{"compound": "Sc2SiO5", "space_group": "Pnnm", "method": "HSEsol", "magnetic moment [μB per atom]": 0.00}
{"compound": "MgRhSn2", "space_group": "C2/m", "method": "DFT-r2SCAN", "magnetic moment [μB per atom]": 0.00}
{"compound": "NaSc2S3", "space_group": "P6_3/mmc", "method": "DFT-r2SCAN", "magnetic moment [μB per atom]": 0.00}
{"compound": "HfZrO4", "space_group": "P2/c", "method": "DFT-r2SCAN", "magnetic moment [μB per atom]": 0.00}